{"formula": "1T-MnO2", "sg": "P-3m1", "xc": "r2SCAN+rVV10", "spin-spiral energy gain over the lowest collinear state [meV per magnetic atom]": 0.8, "twist rate of the spin spiral [° per nm]": 256, "spin-spiral period [angstrom]": 14, "departure from collinearity between the closest mutually rotated neighbouring moments in the spiral [deg]": 73}